Simulation summary

compound & symmetry & system & theory & result \\
\hline
triclinic MgV$_3$O$_8$ (magnesium vanadium oxide) & P1 & - & DFT-r2SCAN & average volume per atom 11.5 Å³ per atom \\
SrZn2O3 & Immm & - & r2SCAN+rVV10 & modulus of rigidity (G) 63 GPa; elastic modulus 164 GPa \\
tetragonal Al$_2$CS & I-42d & - & AFQMC on the volume (with the RPA's size correction) & AFQMC bulk modulus 118 GPa; V$_{AFQMC}$ 15.25 Å³ per atom; volume correction ΔV/V from AFQMC 0.3 % \\
Nd2Cu2Hg & Cmmm & - & DFT-r2SCAN & volumetric mass density 9.04 g/cm3; E$_{hull}$ (compound itself excluded from the hull) 6 meV/atom; total density of states (TDOS) at E$_F$ 0.81 per eV per atom \\
monoclinic LiAgF$_4$ (lithium silver fluoride) & C2/c & (111) face & DFT-r2SCAN & γ$_{surf}$ 0.35 J/m^2 \\
orthorhombic Th$_2$PdSi$_3$ (thorium palladium silicide) & Fmmm & - & DFT-r2SCAN & average volume per atom 20.9 Å³ per atom \\
trigonal TiVGeC & P-3m1 & - & DFT-r2SCAN & E$_{form}$ -0.71 eV per atom \\
gamma-Ni$_2$SiO$_4$ & - & - & DFT-HSE06 & calculated band gap 4.94 eV \\